Mo3 O12 W1 (space group Pm, monoclinic) ((001) biaxial strain, ε = +0.5%) was studied in rVV10, where its volume equals 12.9 Å³ per atom.

Within GFN1-xTB (tight binding), S4 Ti1 Zr1 (space group P-4m2, tetragonal) (under 4 GPa pressure) is found to have a volume of 17.8 Å³ per atom.